With r²SCAN, we obtain for a B–F defect pair (B_C–F_i) in 4H-carborundum (4H polytype, charge +4, Cs symmetry) a mean bond length d_B–C from the defect B to its 3 nearest C atoms (96-atom host supercell, 1×1×1 k-mesh) of 1.758 angstrom, a d_min(F–Si) at the defect (96-atom host supercell, 1 k-point) of 1.733 angstrom and a total spin magnetic moment of 0 Bohr magnetons.